## (010)-oriented GeSi2N4 surface in P21/m, 6.0 Å thick
DFT (PBE) results
E_vac − E_VBM: 6.15 eV